DFT results

bulk 2H-tungsten disulphide, titanium diffusing interstitially, +2 charge state, unpaired electrons: 2 by r2SCAN meta-GGA (remark: r2SCAN's barrier changed by -0.15 eV from the smaller supercell to the larger, so it may not be converged in the cell's size) -> migration energy barrier Em parallel to the (0 0 1) plane 1.04 eV
ordered zinc-blende SiGe, bromine diffusing interstitially, +1 charge state by RPA+ on HSE06's orbitals (remark: At the highest saddle the closed shell isn't the lowest electronic state; not checked against measurements) -> E_mig for diffusion in three dimensions 1.88 eV
InGaZnO4, Ag migration by the interstitial mechanism, ordered crystalline, charge +2, unpaired electrons: 1 by r2SCAN meta-GGA (remark: In r2SCAN a form with the displaced host atom further from the guest, or the host further rearranged, lies up to 0.2 eV below the lowest compact form; this method missed its lab check) -> E_mig for diffusion along [0 1 0] 0.73 eV
Y2O3 (space group Ia-3), Si migration by the interstitial mechanism, bixbyite, charge +4 by r2SCAN meta-GGA -> barrier to long-range migration in three dimensions 2.96 eV
zinc diarsenide (ZnAs2) (space group No. 14), zinc diffusing interstitially, path: the easiest by HSE06 on a learned potential's paths -> diffusion barrier 0.57 eV
zinc-blende ZnS, migration of the Cl_{S}–Va_{S} pair, +3 charge state by r2SCAN meta-GGA (remark: The guest and the vacancy have formal charges of one sign, so they may repel, and be kept together only by the definition) -> barrier to long-range migration in three dimensions 1.59 eV, energy of the highest saddle point for an impurity jump 0.72 eV
4H-silicon carbide, titanium diffusing interstitially, +2 charge state, unpaired electrons: 2 by HSE06 hybrid DFT (remark: this method missed its lab check) -> energy barrier for diffusion within the (0 0 1) plane 3.02 eV
zircon-type ZrSiO4, copper diffusing interstitially, +1 charge state by r2SCAN meta-GGA -> migration barrier height along [0 0 1] 0.04 eV, upper bound for the barrier height of long-range 3-D migration 2.30 eV